Simulation summary

Calculations on Ba$_4$O$_7$ (P4mm) (ion: Cu, by: interstitial, directions: 1) with a search for hops corrected in HSE06 (with a learned potential, which alone relaxed some or all structures) yield a HSE06-calculated migration energy E$_m$ of Cu_i along the easiest route of 1.00 eV.

With r²SCAN+rVV10, we obtain for Hf$_2$CO$_2$ (P-3m1) a calculated VBM–CBM gap of 1.07 eV.

With r²SCAN, we obtain for the (0001) facet of W$_2$ScN$_4$ (P-3m1) a work function φ of 7.21 eV.

Calculations on Pd$_8$Rh$_4$Li$_2$Na$_2$Ge$_3$Si$_3$ (C2/m) with r²SCAN yield a mass density of 8.60 g/cm³, a formation energy with respect to competing phases of 125 meV atom⁻¹, a cohesive energy of 4.41 eV atom⁻¹ and a DOS at the Fermi level of 0.24 per eV per atom.

With r²SCAN, we obtain for Zn$_2$P (P-3m1) a net magnetization of 0.00 Bohr magnetons per atom.

Calculations on As$_2$Se$_2$S (C2/m) with r²SCAN+rVV10 yield a net magnetization of 0.00 Bohr magnetons per atom.

Calculations on the (001) facet of In$_{14}$NiGe$_6$S$_{28}$ (P-1) with r²SCAN yield a surface formation energy of 0.24 J/m2.

With r²SCAN, we obtain for the (110) surface of Li2CdSiS4 (Pmn21) a surface formation energy of 0.34 J/m2.

Calculations on CdCu$_2$GeO$_4$ (P2/c) with r²SCAN yield a net magnetization of 0.00 Bohr magnetons per atom.

With r²SCAN, we obtain for neutral v$_{In}$ in InAg$_2$Nd (Fm-3m) (In-rich) a defect formation enthalpy ΔH$_f$ of 2.63 eV.

With r²SCAN, we obtain for the (21-30) facet of AlNi$_2$Si (P6$_3$/mmc) (no spin) a surface formation energy of 2.10 J/m2.

With HSE, we obtain for RbAgGeF6 (F-43m) a V/N of 17.6 Å³/atom.

With a learned potential, on slabs that it relaxed and DFT didn't, we obtain for Al$_3$Li$_5$Se$_6$I$_2$ (I-43m) a mean surface energy γ of the equilibrium morphology (slabs relaxed by ML force field, not by DFT) of 0.59 J/m2, a fractional contribution of the dominant facet family to the Wulff surface area, using MLFF-relaxed rather than DFT-relaxed slabs of 43 %, a flatness of the Wulff polyhedron based on surface slabs relaxed only with a machine-learned force field of 1, a Wulff shape elongation (MLIP-relaxed slabs, no DFT relaxation) of 1 and an ECS sphericity from MLFF-relaxed slabs without DFT relaxation of 0.97.

With r²SCAN, we obtain for Ti$_4$C$_3$Cl (P6$_3$/mmc) a mass density of 4.66 g/cm³, a formation energy with respect to competing phases of 114 meV atom⁻¹, a cohesive energy of 6.42 eV atom⁻¹ and a DOS at the Fermi level of 0.42 per eV per atom.

Calculations on the (321) surface of Bi3IrO6 (Ia-3) with r²SCAN (remark: may be polar) yield a surface formation energy of 0.27 J/m2.

Calculations on Tc$_2$Y (Fd-3m) with r²SCAN yield a formation energy per atom of -0.14 eV atom⁻¹.

Calculations on AlMg$_2$CaN$_3$ (P6$_3$mc) with r²SCAN+rVV10 yield a V/N of 12.4 Å³/atom.

With r²SCAN, we obtain for Ag$_2$Ir$_4$Sc$_5$Na (I4/mmm) a formation energy per atom of -0.80 eV atom⁻¹.

Calculations on V$_2$AlFeO$_8$ (C2/m) with r²SCAN+U yield a formation energy per atom of -2.42 eV atom⁻¹.

With r²SCAN, we obtain for Mo$_9$Hf$_3$N$_{16}$ (P2/m) a formation energy per atom of -0.94 eV atom⁻¹.

Calculations on RbY(CN2)2 (Pbcn) with r²SCAN yield a formation energy per atom of -0.88 eV atom⁻¹.

Calculations on the (001) surface of CsAlSi (P4/nmm) with r²SCAN+rVV10 yield a surface formation energy of 0.14 J/m2.

With LDA, we obtain for the (101) facet of scandium digermanide (ScGe$_2$) (Cmcm) a work function φ of 4.16 eV.

Calculations on K$_2$LiV$_5$O$_{14}$·5H$_2$O (P-1) with r²SCAN yield a V/N of 10.6 Å³/atom.